Calculated properties

Formula & Symmetry & Theory & Result \\
\hline
intermetallic EuCu$_{2}$Sn$_{2}$ & C2/m & r²SCAN & bulk modulus K 70 GPa \\
W$_{2}$CoLa$_{2}$Sr$_{2}$O$_{12}$ & R-3m & r²SCAN+U & density 7.37 g/cm³ \\
Zr4FeCu3 & P4/mmm & r²SCAN & volume scaling exponent of the magnetic moment 1.72; bulk modulus B 123 GPa \\
cesium platinum neptunium oxide (CsPtNpO$_{6}$) & Imma & r²SCAN & mean Bader effective charge Q$_{B}$ of Cs 0.91 e; mean Bader effective charge Q$_{B}$ of Pt 1.87 e; mean Bader effective charge Q$_{B}$ of Np 2.87 e; mean Bader effective charge Q$_{B}$ of O -0.94 e \\
thallium mercury manganese bromide (Tl$_{2}$HgMnBr$_{6}$) & P-1 & r²SCAN+U+rVV10 shifted to the HSE06 gap & calculated absorption edge offset above E$_{g}$ 0.55 eV; photon energy hν at the 10 per micron onset of direct absorption 3.08 eV; coefficient of direct absorption for 589 nm light 0.022 per μm; ideal solar conversion efficiency of a 0.5 micron thick PV cell without phonon-assisted absorption 10.2 % \\
MgCsPO$_{4}$ & P2$_{1}$/c & r²SCAN & nearest-neighbour bond length d(P–O) 1.53 Å; nearest-neighbour bond length d(Mg–O) 1.91 Å; nearest-neighbour bond length d(Cs–O) 3.06 Å \\
rubidium lithium titanium fluoride (Rb$_{2}$LiTiF$_{6}$) & Immm & r²SCAN+U & formation enthalpy -3.38 eV/atom \\
ScFeCo4 & F-43m & r²SCAN & reflectivity at 450 nm 60 %; reflectivity at 550 nm 57 %; reflectivity at 633 nm 64 %; reflectivity at 650 nm 65 % \\
Ni2In-type EuH$_{2}$ & - & r²SCAN & 5d-projected local density of states at the Fermi level per eV per europium atom 0.071; 4f-projected local density of states at the Fermi level per eV per europium atom 0.10; 1s-projected local density of states at the Fermi level per eV per hydrogen atom 0.006 \\
barium platinum gold antimonide (Ba$_{2}$PtAu$_{3}$Sb$_{4}$) & P-4m2 & r²SCAN+rVV10 & ε$_{2}$^inter(3 eV) 11; ε$_{2}$^inter(5 eV) 8.0 \\
intermetallic Rh$_{2}$IrPt$_{2}$ & Immm & r²SCAN & N(E$_{F}$) including spin-orbit coupling 1.33 per eV per atom; atomization energy per atom with SOC 5.47 eV/atom \\
lithium zinc platinum oxide (Li$_{3}$Zn$_{2}$PtO$_{6}$) & C2/m & HSE06 & max. abs. magnetic moment per Pt atom (within atomic spheres) 0.34 Bohr magnetons; max. abs. magnetic moment per O atom (within atomic spheres) 0.10 Bohr magnetons \\
La2AgAl7 & P-4m2 & r²SCAN & Drude plasma energy ħΩ_p 2.33 eV; RMS Fermi velocity 4.08 ×10⁵ m/s; bulk resistivity × electron mean free path 40.5 ×10⁻¹⁶ Ω m²; minimum plasma energy ħω_p 2.06 eV; maximum Drude plasma frequency 2.45 eV; ρ × λ (best axis) 36.7 ×10⁻¹⁶ Ω m² \\
CeEuAu2 & P21/m & r²SCAN & 5d-projected local density of states at the Fermi level per eV per cerium atom 1.09; 4f-projected local density of states at the Fermi level per eV per cerium atom 0.40; 5d-projected local density of states at the Fermi level per eV per europium atom 0.67; 4f-projected local density of states at the Fermi level per eV per europium atom 0.53; 5d-projected local density of states at the Fermi level per eV per gold atom 0.045 \\
RuNiBa$_{2}$O$_{6}$ & Fm-3m, no. 225 & r²SCAN+U & n(O 2p) per atom summed over filled states 5.1; band center ε_2p − E$_{F}$ of occupied O states -2.74 eV \\
YNa$_{2}$SbSe$_{4}$ & P2/m & r²SCAN + spin-orbit coupling & spin-orbit-induced spin splitting in the valence band 0.00 meV; valence-band spin-splitting strength α$_{v}$ 0.00 eV Å; CB spin splitting 0.00 meV; conduction-band spin-splitting coefficient α 0.00 eV Å \\